Simulation summary

Formula; Space group; System; Method; Electronic density of states near the Fermi level (within about 0.4 eV) [states/eV per atom]
CoInSn; P4/mbm; -; vdW-DF3-opt2; 0.685
HfZrTa2Ge2; I4mm; vanadium substitutional on Ta, sublattice concentration 1/10; HSE06; 0.360